Simulation summary

r2SCAN+rVV10//rev-vdW-DF2 predicts that the reaction HI* → H* + I* on Ru(0001) precovered with 1.9 (EtCp) per nm² (1.59 nm² of surface per periodic cell) (remark: the same calculation in rev-vdW-DF2 missed its lab check on clean surfaces' barriers) has an activation barrier from the adsorbed reactant of 0.13 eV and a reverse activation barrier from the separately adsorbed products of 2.74 eV.

HSE06-D3(BJ)//r2SCAN+rVV10 gives the etch step (*O)SiCl3 + HCl(g) → *OH + SiCl4(g) (HCl breaking the last Si-O back bond; once the site has reacted with 2 HCl) on α-cristobalite SiO$_{2}$(101) slab terminated with Cl at an areal density of 4.9 nm⁻² (computational cell spanning 1.63 nm² in the surface plane) a lowest unoccupied level of the slab (after the step, with any gaseous product gone, relative to vacuum) of -1.56 eV.

r2SCAN+rVV10 with HSE06 band edges gives $\mathrm{As_{i}}$ in rock-salt lead(II) selenide (remark: a lower state may be missing; a further charge may be stable; this method missed its lab check) a lowest stable charge of -1 e.

ωB97M-V/SMD//B3LYP-D4 predicts that the aqueous cleavage of the Si-Ge bond of SiH(GeH3)(SiH3)-GeH3 (a cluster model of SiGe) by OH⁻ (3 further explicit waters, etchant at 1 mol/L, associative path) (remark: this method missed its lab check; the change with temperature is unreliable; ωB97M-V's barriers for Ge and SiGe are far above those from measured etch rates) has a Gibbs energy barrier at 80 °C (largest rise from the reactants or any minimum reached first) of 62.5 kJ/mol and a log10 of the Eyring rate per bond in s⁻¹ (80 °C, 1 mol/L of etchant) of 3.6.

r2SCAN meta-GGA gives an extra Ir atom in amorphous SiOCN with 11% H (mean over cells' lowest sites) (remark: not checked against measurements; the glass is a bond-switching model) a transition level above valence band (+1/0) of 1.29 eV and a transition level above valence band (0/-1) of 2.56 eV.

r2SCAN meta-GGA predicts that Na on Ga's site in zinc-blende GaAs (space group F-43m) (in its lowest form at each charge) (remark: the spin is unsure) has a transition level above valence band (0/-1) of 0.09 eV, a pressure coefficient of the transition level's height above the valence band (0/-1) of -5 meV/GPa and a pressure coefficient of the transition level's depth below the conduction band (0/-1) of 116 meV/GPa.

HSE06 (relaxed in HSE06) gives substitutional N on the O site in amorphous Ga-Zn-O (Ga:Zn = 5:1) (O site, first coordination shell in the undefected structure: 2 Ga (1.81, 1.92 Å) + 1 Zn (2.02 Å)) (remark: a learned potential made the glass; not checked against measurements, and a related check on crystals missed; one site in one model) a reaction energy of filling the O vacancy (negative if favourable) (from ½N2, charge 0 when empty and -1 when filled, Fermi level at the conduction band minimum) of -0.45 eV and a reaction energy of filling the O vacancy (negative if favourable) (from ½N2, charge +2 when empty and -1 when filled, Fermi level at the conduction band minimum) of -1.88 eV.

HSE06+D3(BJ) predicts that an O vacancy with 2 N in place of 2 O beside it near the interface of amorphous Al2O3 on monolayer MoS2 (1.5 Å into the amorphous Al2O3 from interface 1) (remark: one site in one model; includes a wider rearrangement of the stack; its depth differs with its charge; this method missed its lab check) has a transition level above valence band of monolayer MoS2 (+3/+1) of 0.67 eV.

DD-r2SCAN predicts that interstitial C next to interstitial O in 4H-SiC (space group P63mc) (net spin 0 μB at charge +2 and 1 μB at charge +1) (remark: such values missed their lab check) has a vertical emission energy if radiative (electron capture at charge +2) of 1.85 eV, a vertical photoionization energy (electron release from charge +1) of 2.74 eV, a vertical emission energy if radiative (hole capture at charge +1) of 0.76 eV and a vertical photoionization energy (hole release from charge +2) of 1.65 eV.

HSE06 hybrid DFT predicts that the $\mathrm{Ta_{Sn}}$–$\mathrm{Al_{Sn}}$ complex in tetragonal rutile stannic oxide (charge +1, spin 1/2, about Cs symmetry, nucleus: Sn with 6 O at 2.01 to 2.21 Å, 2.21 Å from the atom with the most spin) has a net spin on the atom (in its Voronoi cell) of -0.006 electrons, a net s spin on the atom (in its PAW sphere) of -0.003 electrons, a net p spin on the atom (in its PAW sphere) of -0.006 electrons, a net d spin on the atom (in its PAW sphere) of -0.003 electrons and a net f spin on the atom (in its PAW sphere) of 0.001 electrons.

rev-vdW-DF2 gives upward diffusion of subsurface hydrogen at the Al/Ir-terminated (110) facet of IrAl (9.8 H/nm² adlayer (5 per cell), initial state: weakest-bound atom at its most stable site up to 2.15 Å deep, final state: at its most stable surface site, others adsorbed throughout) (remark: not checked against measurements; the saddle leads to a state with another adatom moved; not the effective barrier, as the route passes a lower minimum that would trap the atom) an energy of the saddle point relative to the starting site (without zero-point energy) of 0.10 eV.

r2SCAN on HSE06 geometries gives the $\mathrm{N_{O}}$–$\mathrm{B_{Si}}$ complex in sinoite (disilicon dinitride oxide) (charge -1, spin 1/2, about C1 symmetry, nucleus: B with 4 N at 1.51 to 1.60 Å, part of the defect, 1.51 Å from the atom with the most spin) a quadrupole coupling eQVzz/h of ¹¹B of -0.62 MHz and a net spin on the atom (in its Voronoi cell) of -0.014 electrons.

RPBE predicts that diffusion of the interstitial B along the Σ3 (112)[1$\bar{1}$0] symmetric tilt grain boundary in CsCl-type RuAl (remark: not checked against measurements) has a segregation energy from the same defect in bulk RuAl (negative if bound) of -1.28 eV.

r2SCAN+rVV10 gives the removal of one surface atom as IrCl3(g) on Cl adsorbed on clean Ir(100), coverage 10.2 nm⁻² (simulation cell with a 1.18 nm² cross-section parallel to the surface) (remark: not checked against measurements; an upper bound) a removal energy (at the easiest site found, with any ligands taken from the surface) of 4.57 eV.

one-shot HSE06 on r2SCAN+rVV10 orbitals and geometries gives a free-standing (-111) film of 6 cation layers cut from monoclinic (P21/c) ZrO2 (bare, doped with 2 Dy for Zr and 1 O vacancy per 44 Å² cell, dopants in the outermost cation layer) (remark: not checked against measurements) a solution energy (taking up bixbyite Dy2O3 and giving off monoclinic ZrO2) of -0.299 eV per Dy.

r2SCAN meta-GGA predicts that interstitial O atom in the vicinity of the a-HfO$_{2}$/a-InGa$_{3}$Zn$_{2}$O$_{8}$ interface (0.1 Å into the amorphous HfO2 from interface 2, bonded to 1 In + 2 O at charge +2, bonded to 2 Ga + 1 In + 1 Zn at charge -2, Fermi level at the VBM of amorphous InGa3Zn2O8, against O2 molecules) (remark: one site in one model; the defect moves or rebonds away from this site; not checked against measurements) has a formation energy (charge 0) of 0.44 eV, a formation energy (charge -1) of 2.25 eV and a formation energy (charge -2) of 3.11 eV.